MgO (Fm-3m), vacancy of O, charge +1, spin 1/2, about Oh symmetry, nucleus: Mg with 5 O at 2.01 to 2.09 Å, with the most spin, mean of 6 alike; r²SCAN on HSE06 geometries (remark: the isotropic part lacks core polarization); ²⁵Mg Fermi contact term a$_{iso}$ -9.69 MHz; dipolar hyperfine constant b(²⁵Mg) with A∥ = a + 2b -1.40 MHz